Q: What does r²SCAN+rVV10 give for Ba₂BiO₆Ta (space group P4/mmm, #123)?
A: The formation energy per atom is -2.66 eV/atom.

Q: What does PBE0 give for In4AlP2Sb3 (space group Imm2) (+1% biaxial strain in the (001) plane, other dimensions held)?
A: The theoretical E_g^dir is 1.095 eV.

Task: estimate the LDA result for CdMn₅Se (space group P4/mmm, #123).
Answer: density of states within about 0.4 eV of the Fermi energy 0.914 states/eV per atom and maximum local spin moment 2.882 Bohr magnetons

Task: estimate the SevenNet-l3i5 (machine-learned potential) result for O₈SiZr₃ (space group Pmm2, #25).
Answer: formation energy per atom -2.95 eV/atom